CuGa₂AsTe₂ in I4̄m2 was studied in DFT-HSE06, where its valence-band Nv*K* at the HSE06 level equals 0.7, its smallest principal hole effective mass (HSE06) equals 0.31 m_0, its largest eigenvalue of the HSE06 hole effective mass tensor equals 0.50 m_0, its smallest HSE06-calculated vertical energy distance from the hole band to the next band near the VB edge equals 0.11 eV, its assured Nv*K* for holes (HSE06) equals 0.7 and its assured HSE06 hole DOS effective mass equals 0.28 m_0.

Mg₂ZnAs₂ in P3m1 was studied in DFT-HSE06, where its valence-band Nv*K* at the HSE06 level equals 1.3, its smallest principal hole effective mass (HSE06) equals 0.19 m_0, its largest eigenvalue of the HSE06 hole effective mass tensor equals 1.24 m_0, its smallest HSE06-calculated vertical energy distance from the hole band to the next band near the VB edge equals 0.02 eV, its assured Nv*K* for holes (HSE06) equals 1.3 and its assured HSE06 hole DOS effective mass equals 0.53 m_0.

chalcopyrite MgSiAs₂ was studied in DFT-HSE06, where its valence-band Nv*K* at the HSE06 level equals 0.9, its smallest principal hole effective mass (HSE06) equals 0.25 m_0, its largest eigenvalue of the HSE06 hole effective mass tensor equals 0.53 m_0, its smallest HSE06-calculated vertical energy distance from the hole band to the next band near the VB edge equals 0.20 eV, its assured Nv*K* for holes (HSE06) equals 0.9 and its assured HSE06 hole DOS effective mass equals 0.36 m_0.

Within DFT-HSE06, Cu₂GeTe₂Se in Cmc2₁ is found to have a valence-band Nv*K* at the HSE06 level of 1.0, a smallest principal hole effective mass (HSE06) of 0.39 m_0, a largest eigenvalue of the HSE06 hole effective mass tensor of 1.75 m_0, a smallest HSE06-calculated vertical energy distance from the hole band to the next band near the VB edge of 0.09 eV, an assured Nv*K* for holes (HSE06) of 1.0 and an assured HSE06 hole DOS effective mass of 0.60 m_0.

PrB₂O₄Cl in P1̄ was studied in DFT-HSE06 (remark: without spin-orbit coupling), where its valence-band Nv*K* at the HSE06 level equals 4.1, its smallest principal hole effective mass (HSE06) equals 0.96 m_0, its smallest HSE06-calculated vertical energy distance from the hole band to the next band near the VB edge equals 0.39 eV, its assured Nv*K* for holes (HSE06) equals 3.7 and its assured HSE06 hole DOS effective mass equals 5.46 m_0.

Within DFT-HSE06, CuAlSiSe₄ in I4̄ is found to have a valence-band Nv*K* at the HSE06 level of 6.0, a smallest principal hole effective mass (HSE06) of 1.21 m_0, a largest eigenvalue of the HSE06 hole effective mass tensor of 1.41 m_0, a smallest HSE06-calculated vertical energy distance from the hole band to the next band near the VB edge of 0.01 eV, an assured Nv*K* for holes (HSE06) of 2.6 and an assured HSE06 hole DOS effective mass of 2.36 m_0.

Within DFT-HSE06, ordered Hg₀.₅Cd₀.₂₅Zn₀.₂₅S in I4̄2m is found to have a valence-band Nv*K* at the HSE06 level of 2.4, a smallest principal hole effective mass (HSE06) of 0.73 m_0, a largest eigenvalue of the HSE06 hole effective mass tensor of 0.83 m_0, a smallest HSE06-calculated vertical energy distance from the hole band to the next band near the VB edge of 0.00 eV, an assured Nv*K* for holes (HSE06) of 2.4 and an assured HSE06 hole DOS effective mass of 1.36 m_0.

Within DFT-HSE06, stannite Cu₂CdSiTe₄ in I4̄2m is found to have a valence-band Nv*K* at the HSE06 level of 1.9, a smallest principal hole effective mass (HSE06) of 0.39 m_0, a largest eigenvalue of the HSE06 hole effective mass tensor of 0.46 m_0, a smallest HSE06-calculated vertical energy distance from the hole band to the next band near the VB edge of 0.00 eV, an assured Nv*K* for holes (HSE06) of 1.9 and an assured HSE06 hole DOS effective mass of 0.66 m_0.

InGa2N3 in Cmc21 was studied in DFT-HSE06, where its valence-band Nv*K* at the HSE06 level equals 1.7, its smallest principal hole effective mass (HSE06) equals 1.36 m_0, its largest eigenvalue of the HSE06 hole effective mass tensor equals 1.54 m_0, its smallest HSE06-calculated vertical energy distance from the hole band to the next band near the VB edge equals 0.01 eV, its assured Nv*K* for holes (HSE06) equals 1.7 and its assured HSE06 hole DOS effective mass equals 2.06 m_0.

chalcopyrite MgSiP₂ in I4̄2d was studied in DFT-HSE06, where its valence-band Nv*K* at the HSE06 level equals 0.9, its smallest principal hole effective mass (HSE06) equals 0.34 m_0, its largest eigenvalue of the HSE06 hole effective mass tensor equals 0.61 m_0, its smallest HSE06-calculated vertical energy distance from the hole band to the next band near the VB edge equals 0.25 eV, its assured Nv*K* for holes (HSE06) equals 0.9 and its assured HSE06 hole DOS effective mass equals 0.46 m_0.

rock-salt PbTe in Fm-3m was studied in DFT-HSE06, where its valence-band Nv*K* at the HSE06 level equals 5.5, its smallest principal hole effective mass (HSE06) equals 0.06 m_0, its largest eigenvalue of the HSE06 hole effective mass tensor equals 0.06 m_0, its smallest HSE06-calculated vertical energy distance from the hole band to the next band near the VB edge equals 0.84 eV, its assured Nv*K* for holes (HSE06) equals 5.5 and its assured HSE06 hole DOS effective mass equals 0.19 m_0.

Within DFT-HSE06, BeZnSi₂P₄ in I4̄ is found to have a valence-band Nv*K* at the HSE06 level of 2.5, a smallest principal hole effective mass (HSE06) of 0.52 m_0, a largest eigenvalue of the HSE06 hole effective mass tensor of 0.54 m_0, a smallest HSE06-calculated vertical energy distance from the hole band to the next band near the VB edge of 0.01 eV, an assured Nv*K* for holes (HSE06) of 2.5 and an assured HSE06 hole DOS effective mass of 0.99 m_0.

PbErCuSe₃ in Pnma was studied in DFT-HSE06 (remark: without spin-orbit coupling), where its valence-band Nv*K* at the HSE06 level equals 2.9, its smallest principal hole effective mass (HSE06) equals 0.59 m_0, its largest eigenvalue of the HSE06 hole effective mass tensor equals 1.69 m_0, its smallest HSE06-calculated vertical energy distance from the hole band to the next band near the VB edge equals 0.00 eV, its assured Nv*K* for holes (HSE06) equals 2.9 and its assured HSE06 hole DOS effective mass equals 2.00 m_0.

Within DFT-HSE06, Al₂BiAs in P4̄m2 is found to have a valence-band Nv*K* at the HSE06 level of 1.0, a smallest principal hole effective mass (HSE06) of 0.11 m_0, a largest eigenvalue of the HSE06 hole effective mass tensor of 0.46 m_0, a smallest HSE06-calculated vertical energy distance from the hole band to the next band near the VB edge of 0.30 eV, an assured Nv*K* for holes (HSE06) of 1.0 and an assured HSE06 hole DOS effective mass of 0.15 m_0.

Within DFT-HSE06, BaS3 in P-421m is found to have a valence-band Nv*K* at the HSE06 level of 0.9, a smallest principal hole effective mass (HSE06) of 1.37 m_0, a largest eigenvalue of the HSE06 hole effective mass tensor of 1.80 m_0, a smallest HSE06-calculated vertical energy distance from the hole band to the next band near the VB edge of 0.04 eV, an assured Nv*K* for holes (HSE06) of 0.9 and an assured HSE06 hole DOS effective mass of 1.54 m_0.

BaCu₂SnSe₄ in Ama2 was studied in DFT-HSE06, where its valence-band Nv*K* at the HSE06 level equals 0.9, its smallest principal hole effective mass (HSE06) equals 0.73 m_0, its largest eigenvalue of the HSE06 hole effective mass tensor equals 1.67 m_0, its smallest HSE06-calculated vertical energy distance from the hole band to the next band near the VB edge equals 0.07 eV, its assured Nv*K* for holes (HSE06) equals 0.9 and its assured HSE06 hole DOS effective mass equals 1.01 m_0.

Within DFT-HSE06, ordered MgTe₀.₇₅S₀.₂₅ in Pmm2 is found to have a valence-band Nv*K* at the HSE06 level of 3.5, a smallest principal hole effective mass (HSE06) of 0.29 m_0, a largest eigenvalue of the HSE06 hole effective mass tensor of 17.32 m_0, a smallest HSE06-calculated vertical energy distance from the hole band to the next band near the VB edge of 0.25 eV, an assured Nv*K* for holes (HSE06) of 3.5 and an assured HSE06 hole DOS effective mass of 1.70 m_0.

wurtzite-derived ZnTiN₂ was studied in DFT-HSE06, where its valence-band Nv*K* at the HSE06 level equals 5.8, its smallest principal hole effective mass (HSE06) equals 0.71 m_0, its largest eigenvalue of the HSE06 hole effective mass tensor equals 7.88 m_0, its smallest HSE06-calculated vertical energy distance from the hole band to the next band near the VB edge equals 0.00 eV, its assured Nv*K* for holes (HSE06) equals 4.9 and its assured HSE06 hole DOS effective mass equals 4.40 m_0.

AgCuIn₂Te₂Se₂ in C2 was studied in DFT-HSE06, where its valence-band Nv*K* at the HSE06 level equals 0.9, its smallest principal hole effective mass (HSE06) equals 0.26 m_0, its largest eigenvalue of the HSE06 hole effective mass tensor equals 0.81 m_0, its smallest HSE06-calculated vertical energy distance from the hole band to the next band near the VB edge equals 0.07 eV, its assured Nv*K* for holes (HSE06) equals 0.9 and its assured HSE06 hole DOS effective mass equals 0.42 m_0.

ordered GeTe₀.₇₅Se₀.₂₅ in P2/c was studied in DFT-HSE06, where its valence-band Nv*K* at the HSE06 level equals 2.7, its smallest principal hole effective mass (HSE06) equals 0.06 m_0, its largest eigenvalue of the HSE06 hole effective mass tensor equals 0.36 m_0, its smallest HSE06-calculated vertical energy distance from the hole band to the next band near the VB edge equals 0.04 eV, its assured Nv*K* for holes (HSE06) equals 2.7 and its assured HSE06 hole DOS effective mass equals 0.19 m_0.

Within DFT-HSE06, BeGeN₂ in Pna2₁ is found to have a valence-band Nv*K* at the HSE06 level of 1.3, a smallest principal hole effective mass (HSE06) of 0.86 m_0, a largest eigenvalue of the HSE06 hole effective mass tensor of 1.72 m_0, a smallest HSE06-calculated vertical energy distance from the hole band to the next band near the VB edge of 0.02 eV, an assured Nv*K* for holes (HSE06) of 1.3 and an assured HSE06 hole DOS effective mass of 1.46 m_0.

Within DFT-HSE06, AgCu₃In₄Se₈ in P1 is found to have a valence-band Nv*K* at the HSE06 level of 1.5, a smallest principal hole effective mass (HSE06) of 0.65 m_0, a largest eigenvalue of the HSE06 hole effective mass tensor of 0.75 m_0, a smallest HSE06-calculated vertical energy distance from the hole band to the next band near the VB edge of 0.01 eV, an assured Nv*K* for holes (HSE06) of 1.5 and an assured HSE06 hole DOS effective mass of 0.93 m_0.

Within DFT-HSE06, wurtz-stannite Cu₂MgSiS₄ is found to have a valence-band Nv*K* at the HSE06 level of 1.4, a smallest principal hole effective mass (HSE06) of 0.55 m_0, a largest eigenvalue of the HSE06 hole effective mass tensor of 3.26 m_0, a smallest HSE06-calculated vertical energy distance from the hole band to the next band near the VB edge of 0.10 eV, an assured Nv*K* for holes (HSE06) of 1.4 and an assured HSE06 hole DOS effective mass of 1.43 m_0.

ordered CuIn₀.₅Al₀.₅S₂ in I4̄ was studied in DFT-HSE06, where its valence-band Nv*K* at the HSE06 level equals 2.0, its smallest principal hole effective mass (HSE06) equals 1.22 m_0, its largest eigenvalue of the HSE06 hole effective mass tensor equals 1.55 m_0, its smallest HSE06-calculated vertical energy distance from the hole band to the next band near the VB edge equals 0.04 eV, its assured Nv*K* for holes (HSE06) equals 2.0 and its assured HSE06 hole DOS effective mass equals 2.29 m_0.